## tetragonal La₅MgGa₄ [P4/mmm, tetragonal]
r2SCAN meta-GGA results
electric field gradient Vzz at Mg: 0.63 ×10²¹ V/m²
η of the EFG at Mg: 0.00
abs(CQ) for Mg: 3.02 MHz
Mg NQR frequency ν_NQR (highest line): 0.907 MHz

## trigonal Ti₃CrIn₂C₂ [P3m1, trigonal]
r2SCAN meta-GGA results
electric field gradient Vzz at Cr: 1.56 ×10²¹ V/m²
η of the EFG at Cr: 0.00
abs(CQ) for Cr: 5.66 MHz
Cr NQR frequency ν_NQR (highest line): 2.83 MHz

## In4Sb3Se [I-42m]
r²SCAN+rVV10 results
electric field gradient Vzz at In: 8.81 ×10²¹ V/m²
η of the EFG at In: 0.02
abs(CQ) for In: 165 MHz
In NQR frequency ν_NQR (highest line): 27.4 MHz
electric field gradient Vzz at Se: -1.26 ×10²¹ V/m²
η of the EFG at Se: 0.00

## Y2Ir3Si4 [Cmce]
r2SCAN meta-GGA results
electric field gradient Vzz at Y: -4.79 ×10²¹ V/m²
η of the EFG at Y: 0.69

## tetragonal Li₂SrGeS₄ [I4̄2m, tetragonal]
r2SCAN meta-GGA results
electric field gradient Vzz at Li: 0.193 ×10²¹ V/m²
η of the EFG at Li: 0.00
abs(CQ) for Li: 0.187 MHz
Li NQR frequency ν_NQR (highest line): 0.093 MHz
electric field gradient Vzz at Sr: -0.73 ×10²¹ V/m²
η of the EFG at Sr: 0.00

## monoclinic Ti₃Nb₂Co₂ [C2/m, monoclinic]
r2SCAN meta-GGA results
electric field gradient Vzz at Nb: -2.50 ×10²¹ V/m²
η of the EFG at Nb: 0.77
abs(CQ) for Nb: 19.4 MHz
Nb NQR frequency ν_NQR (highest line): 3.07 MHz
electric field gradient Vzz at Co: -4.15 ×10²¹ V/m²
η of the EFG at Co: 0.90

## triclinic FrCoF₄ [P1̄, triclinic]
r²SCAN+U results
electric field gradient Vzz at Fr: 10.9 ×10²¹ V/m²
η of the EFG at Fr: 0.91
electric field gradient Vzz at Co: 18.6 ×10²¹ V/m²
η of the EFG at Co: 0.31
abs(CQ) for Co: 189 MHz
Co NQR frequency ν_NQR (highest line): 40.0 MHz

## CoTi3Te6 [R-3]
r2SCAN meta-GGA results
electric field gradient Vzz at Co: 1.32 ×10²¹ V/m²
η of the EFG at Co: 0.13
abs(CQ) for Co: 13.5 MHz
Co NQR frequency ν_NQR (highest line): 2.88 MHz
electric field gradient Vzz at Te: 9.20 ×10²¹ V/m²
η of the EFG at Te: 0.43